BiK<sub>2</sub>Rb (space group #187) / r2SCAN+rVV10 / electron density of states mass 0.11 m_e / effective density of conduction states at 300 K 9.5e+17 per cm³ / distance to the next conduction band 1.94 eV / hole mass 4.1 m_e / hole density of states mass 7.6 m_e / effective density of valence states at 300 K 5.3e+20 per cm³
NiMg<sub>14</sub>CuO<sub>16</sub> (space group #123) / r2SCAN+U / electron density of states mass 4.9 m_e / effective density of conduction states at 300 K 2.7e+20 per cm³ / distance to the next conduction band of its spin 2.38 eV / hole mass 5.6 m_e / hole density of states mass 6.0 m_e / effective density of valence states at 300 K 3.7e+20 per cm³